DFT results

- zinc-blende ZnSe (space group F4̄3m), Va_Zn–Al_Zn center, lowest-energy structure taken separately for each charge: HSE (remark: not checked against measurements) P_min (q = 0), lowest principal value of the elastic dipole tensor P_ij (P > 0 for expansion) -5.4 eV, intermediate eigenvalue of the elastic dipole tensor in charge state 0 (positive for lattice expansion) -2.3 eV, maximum eigenvalue of the elastic dipole tensor P_ij for q = 0 (positive = expansive) -1.4 eV
- Si(111), with one H on each top Si atom, etch step (*Si)2SiI2 + HI(g) → (*Si)SiI3 + *SiH (HI breaking the Si-Si back bond; once the site has reacted with 1 HI), 1.15 nm² cell: RPBE//r2SCAN+rVV10 (remark: not checked against measurements; other bonds change too) relative energy of the product (separated reactants = 0) 1.56 eV
- reaction NiCl2* → NiCl* + Cl* on Ni-terminated δ-Ni2Si(100) (axes b < a < c) precovered with 5.7 Cl per nm², surface cell area 1.05 nm²: RPBE//rev-vdW-DF2 (remark: the saddle has no imaginary mode on a rigid slab) E_TS relative to the gas-phase reactant -0.96 eV, change in transition-state energy from the clean surface, with both energies relative to the gas 1.56 eV
- zinc-blende GaP (space group F4̄3m), Va_P–N_P center, charge 0, spin 1/2, about C1 symmetry, nucleus: Ga with 1 N at 2.06 Å and 2 P at 2.44 to 2.45 Å, with the most spin: PBEsol on HSE06 geometries (remark: this charge is never the stable one; the isotropic part lacks core polarization) ⁶⁹Ga isotropic hyperfine coupling 2004 MHz, Ga-69 dipolar hyperfine constant A_dip (A∥ = A_iso + 2A_dip) 54.4 MHz
- wurtzite AlN (space group P63mc), Si on Al's site next to Zn on Al's site, charge +1, spin 1/2, about C1 symmetry, nucleus: Zn with 4 N at 1.95 to 2.22 Å, part of the defect, 2.22 Å from the atom with the most spin: DD-PBE0 on HSE06 geometries (remark: the isotropic part lacks core polarization) ⁶⁷Zn Fermi contact parameter a -52.8 MHz, axial hyperfine parameter b(⁶⁷Zn) (where A∥ = a + 2b) 8.80 MHz
- antipolar o-ZrO₂ (Pbca) with 6.25% of cation sites occupied by Ge and 6.25% by Ti, stress-free, Zr₂₈Ge₂Ti₂O₆₄ SQS supercell, one configuration: r²SCAN (remark: not checked against measurements) shortest edge length of the pseudo-cubic unit cell 5.010 Å, intermediate-length cell edge in the pseudocubic setting 5.077 Å, longest pseudocubic axis 5.224 Å
- amorphous InGaO_x (In/Ga = 1/5), O atom (neighbours Ga at 1.78 Å (which has 4 O), Ga at 1.98 Å (5 O), In at 2.11 Å (6 O)), quenched, defect-free, sample ID 3, 1 eV broadening applied, energy calibrant: measured ZnO peak: r2SCAN with half a core hole (remark: not checked against measurements; a learned potential made the glass) O K-edge XAS peak cross-section (1st of 4 peaks) 1.18 Mb, maximum cross-section σ_max of O K-edge absorption peak 2 of 4 0.92 Mb, photoabsorption cross-section σ at the 3rd of 4 O K-edge peaks 0.80 Mb, σ_abs at the 4th of 4 O K-edge maxima 0.52 Mb
- bare NiAl(110), ordered monolayer of the thiol C11H22S (R-SH → RS* + ½ H2, R = undec-10-enyl), 3.46 molecules per nm², 2 per cell: BEEF-vdW on rev-vdW-DF2 geometries (remark: not checked against measurements) energy change per molecule on reaction of the gas with the uncoated surface (negative if energy is released) -1.44 eV, work function of the unfunctionalized surface 4.91 eV